DFT results

[HSE] RuCoNi (#12), (100) facet, 15.7 Å thick layer: density of electronic states g(E) within roughly 0.2 eV on either side of the Fermi level = 0.343 states/eV per atom, spin polarisation near the Fermi level = -12.87 %, highest spin moment of any atom = 2.160 μ_B
[GGA-PBEsol] Hf2GaN (#166): density of electronic states g(E) within roughly 0.2 eV on either side of the Fermi level = 0.347 states/eV per atom, average Fermi velocity = 5.211 10⁵ m/s, Voigt–Reuss–Hill shear modulus = 92.32 GPa, modulus of elasticity (Hill average) = 233.9 GPa, elastic constant C11 = 309.9 GPa, elastic constant C12 = 78.03 GPa
[LDA] Ni2ZnAl2 (#164): density of electronic states g(E) within roughly 0.2 eV on either side of the Fermi level = 0.414 states/eV per atom
[LDA] Cs2OsCl6 (#225): density of electronic states g(E) within roughly 0.2 eV on either side of the Fermi level = 0.732 states/eV per atom, spin polarisation near the Fermi level = -99.69 %, highest spin moment of any atom = 1.288 μ_B